Calculated properties

AlB2-type TaB₂ was studied in G0W0@r2SCAN, where its inelastic lifetime τ of 2 eV electrons in the G0W0 approximation equals 9.4 fs, its inelastic mean free path (IMFP) of 2 eV electrons from G₀W₀ equals 9.0 nm, its inelastic mean free path (IMFP) of 5 eV electrons from G₀W₀ equals 2.1 nm, its G0W0 quasiparticle lifetime of holes 2 eV below the Fermi level equals 13.0 fs and its inelastic mean free path (IMFP) of 2 eV holes from G₀W₀ equals 11.7 nm.
Within r²SCAN, the monoclinic La₄Al₂O₉ (201̄) surface (P2₁/c) is found to have a surface energy per unit area of 1.14 J/m^2.